| formula | space group | functional | remark | density of states within about 0.2 eV of the Fermi level [states/eV per atom] |
|---|---|---|---|---|
| OsCoSb4 | P2/m | DFT-PBEsol | doubtful | 0.180 |